{"compound": "rhombohedral ordered Sc₀.₆Ga₀.₂Al₀.₂N", "space_group": "R3m", "method": "GW (G₀W₀@r²SCAN)", "theoretical widest gap near the Fermi level [eV]": 1.700, "theoretical gap between filled and empty levels [eV]": 1.700}
{"compound": "orthorhombic Mg₅Pt₆Al", "space_group": "Immm", "method": "HSE06", "density of states within about 0.4 eV of the Fermi level [states/eV per atom]": 0.174}